When an O atom (bonded to 2 Ga and 1 Zn; 3.23 Å from the defect) at an O vacancy holding one H (charge +1; as H on metal; the missing O was bonded to 1 In, 1 Ga and 1 Zn; nearest metals Ga at 1.9 Å, Zn at 2.3 Å, In at 2.6 Å, Zn at 3.0 Å and In at 3.5 Å) in amorphous In-Ga-Zn-O (In:Ga:Zn = 4:2:3) is calculated with DFT (r2SCAN) (remark: not checked against measurements; a learned potential made the glass; without the cell's charged background, about 0.2 eV higher per unit of positive charge; with the core hole its sign may differ), the initial-state ΔBE(O 1s) vs. the O mean in the defect-free film is 0.16 eV and the initial-state O 1s core-level shift (CLS) from the same atom's binding energy in the pristine structure is 0.11 eV. We ran DFT (r2SCAN) on a Zn atom (bonded to 4 O; 3.61 Å from the defect) at an O vacancy holding one H (charge -1; as H on metal; the missing O was bonded to 1 In, 1 Ga and 2 Zn; nearest metals Zn at 1.7 Å, Zn at 1.8 Å, Ga at 1.8 Å, In at 2.6 Å and Zn at 3.3 Å) in a-InGaZnO4 (cooling rate 270 K/ps) (remark: such values missed their lab check; a learned potential made the glass; it may ionize in a larger cell; metals trap two of the electrons, and in HSE06 such forms are almost never as stable as charge +1) and found that its C_Q(⁶⁷Zn) is 19.2 MHz and its EFG asymmetry parameter η is 0.35.